DFT results

According to GLLB-SC, a sheet of Mo2S2SeTe [Cm] (1 layer) has a calculated direct band gap of 2.123 eV. When AlN (P63mc) is measured, the electron affinity is 1.9 eV. According to SCAN, the (10-10) surface of wurtzite AlN [P63mc] (10.8 Å film) has an electron affinity χ of 2.76 eV. At the r2SCAN meta-GGA level, Pb substituting for Ga in ScIn2GaO6 [R3] (1 in 4) shows a largest atomic spin magnetic moment of 0.132 μB. According to DFT (PBEsol), a 2D slab of ordered W0.5Mo0.5Te2 has a work function of 4.51 eV.